Computed values

ZB InP, H interstitial paired with P-site Se, charge 0, C3v symmetry, local vibrational mode: the highest of 2 found about its light atoms, mainly a stretch of In-H by r2SCAN (remark: rough, as the stretch pulls hard on its neighbours) => deuterium isotopic shift Δν in the harmonic approximation (D substituted for the defect H) -385.4 cm^-1, harmonic isotopic frequency ratio ω_H/ωD (D substituted for the H atom of the defect) 1.409